Calculated properties

With r²SCAN+D3(BJ)-ATM, we obtain for the (010) face of orthorhombic Ge2NbO6Y (#38) (6.2 Å thin film) a computed band gap of 3.32 eV.
Calculations on monoclinic GaInSe3 (#9) with DD-r²SCANH yield a computed band gap of 1.95 eV.